When SnC (tin carbide) (P4₂/mnm, No. 136) is calculated with r²SCAN+D3(BJ)-ATM (remark: doubtful), the orientationally averaged electronic relative permittivity εr,∞ is 8.792 and the orientationally averaged refractive index in the long-wavelength limit is 2.965. When Sr3Sc2Ag2O5Se2 (I4/mmm) is calculated with r2SCAN meta-GGA, the orientationally averaged electronic relative permittivity εr,∞ is 5.281 and the orientationally averaged refractive index in the long-wavelength limit is 2.298.